Calculated properties

r2SCAN with HSE06 band edges run on zircon (ZrSiO₄), Li dopant on a Si site, in the growth that favours it most, with chemical potentials relative to the elements of -3 eV for Li and -7.11 eV for Si (remark: not checked against measurements) finished: formation energy with Fermi level at valence band top (charge +2) = 2.27 eV, formation energy with Fermi level at valence band top (charge +1) = 3.54 eV, formation energy with Fermi level at valence band top (charge 0) = 5.35 eV, formation energy with Fermi level at valence band top (charge -1) = 8.03 eV
PBEsol run on monoclinic (P21/c) Hf0.5Zr0.5O2 with Sr on 3.12% of the cation sites and Ta on 6.25% of the cation sites, stress-free, one quasi-random Zr15Hf14Ta2SrO64 cell (remark: not checked against measurements) finished: energy relative to the polar Pca21 phase = -50.9 meV per formula unit
binary-encounter-Bethe (BEB) theory on G0W0 levels//ωB97X-D3(BJ) run on gaseous SiH3(OPh), name: (phenoxy)silane (remark: not checked against measurements) finished: electron energy at the peak of the ionization cross section = 73 eV
r²SCAN run on interstitial H near the interface of orthorhombic HfO2(100) on amorphous Al2O3, 0.7 Å into the orthorhombic HfO2 from interface 1, bonded to 1 O at charge +1, bonded to 2 Hf at charge -1 (remark: one site in one model; shallow levels aren't counted; its depth differs with its charge) finished: stable charge with the Fermi level at the VBM of orthorhombic HfO2 = 1 e, stable charge with the Fermi level at the CBM of orthorhombic HfO2 = -1 e
r²SCAN run on Ti substituting for Ni at the Σ7 (321)[-111] symmetric tilt grain boundary in CsCl-type NiAl, 1.09 solute atoms per nm² finished: shortest Ti-Ni distance = 2.55 Å, shortest Ti-Al distance = 2.57 Å, expansion normal to the boundary, relative to the clean one = 0.07 Å
optB88-vdW//rev-vdW-DF2 run on NH2NH adsorbed on Rh(211) precovered with 1.7 (Cp) per nm², 1.78 nm² cell (remark: the same calculation in rev-vdW-DF2 missed its lab check on clean surfaces; the search may have missed a lower arrangement of the layer; the clean surface was searched harder than the layer; the clean surface's cell may differ in width) finished: change in adsorption energy from the clean surface (positive if weaker) = 0.19 eV
rev-vdW-DF2 run on surface step MeCp* → cyclo[C(CH₂)CHCHCHCH]* + H* on Ir(100) finished: C-H distance in the transition state (breaking bond) = 1.31 Å, magnitude of the transition state's imaginary frequency (rigid slab) = 232 cm-1, net Bader charge on the adsorbate in the transition state = -0.05 e, zero-point correction to the forward barrier = -0.11 eV
ωB97M-V//ωB97X-D3(BJ) run on gas-phase dissociation Mo(NH3)⁻ (in loosely held pieces) → Mo⁻ + NH3 (remark: not checked against measurements) finished: dissociation energy at 0 K = 0.20 eV
optB88-vdW//rev-vdW-DF2 run on reaction HI* → H* + I* on Ru(0001) precovered with 1.3 dmbd per nm², 1.59 nm² cell, dmbd: 2,3-dimethylbutadiene (remark: the same calculation in rev-vdW-DF2 missed its lab check on clean surfaces' barriers; any barrier to entering the layer is left out) finished: energy of the transition state relative to the gas-phase reactant = -0.51 eV
HSE06 (partly with r2SCAN force constants) + T-matrix and Boltzmann transport run on IGZO (ZnInGaO₄) [R3m], Er dopant on a Zn site, ordered model, charge +1, no free-carrier scattering, 1e20 defects/cm³ (remark: the same calculation in r2SCAN missed its lab check on dopants that give free carriers; the defect's scattering is probably a little low; the real, disordered material conducts heat much less well) finished: mean phonon-defect scattering rate from the force-constant change alone (0.5 THz) = 0.029 ns⁻¹, mean phonon-defect scattering rate from the force-constant change alone (1 THz) = 0.43 ns⁻¹, mean phonon-defect scattering rate from the force-constant change alone (1.5 THz) = 3.3 ns⁻¹
binary-encounter-Bethe (BEB) theory on G0W0 levels//ωB97X-D3(BJ) run on gaseous Mo(NtBu)Cl2, name: (tert-butylimido)dichloromolybdenum (remark: not checked against measurements) finished: electron-impact ionization rate coefficient (Maxwellian electrons, kT = 2 eV) = 6.4e-16 m³/s, electron-impact ionization rate coefficient (Maxwellian electrons, kT = 3 eV) = 5.3e-15 m³/s, electron-impact ionization rate coefficient (Maxwellian electrons, kT = 5 eV) = 3.5e-14 m³/s, electron-impact ionization rate coefficient (Maxwellian electrons, kT = 10 eV) = 1.8e-13 m³/s
optB88-vdW on rev-vdW-DF2 geometries run on bare MgO(100), ordered monolayer of the sulfonic acid C6H6O3S (R-SO3H → RSO3* + H*, R = phenyl, H* on a surface anion), 3.25 molecules per nm², 2 per cell (remark: not checked against measurements) finished: reaction energy per molecule (from the uncoated surface and the gas, negative if favourable) = -2.53 eV